Simulation summary

r2SCAN predicts that IrTl4O4 (C2/m) has a ρ of 9.265 g/cm³, a mean distance to the closest neighbouring atom of 2.148 Å, a unit-cell parameter a of 10.92 Å, a lattice parameter b of 5.799 Å, a lattice parameter c of 7.889 Å and a conventional unit cell angle β of 129.6 degrees. r2SCAN predicts that Pt5Ru (Cmmm) has a ρ of 19.88 g/cm³, a mean distance to the closest neighbouring atom of 2.743 Å, a unit-cell parameter a of 3.890 Å, a lattice parameter b of 11.84 Å, a lattice parameter c of 3.905 Å and an average Ru-site bond length (12 nearest neighbors) of 2.749 Å. r2SCAN gives PbBe2S3 (P-3m1) a ρ of 5.409 g/cm³, a mean distance to the closest neighbouring atom of 2.441 Å, a unit-cell parameter a of 3.497 Å, a lattice parameter c of 9.319 Å and an average Be-site bond length (6 nearest neighbors) of 2.379 Å. PBEsol predicts that Mg2Zn4SbAs3 (Cm) has a ρ of 5.507 g/cm³, a mean distance to the closest neighbouring atom of 2.573 Å, a unit-cell parameter a of 15.31 Å, a lattice parameter b of 4.089 Å, a lattice parameter c of 7.120 Å and a conventional unit cell angle β of 117.3 degrees.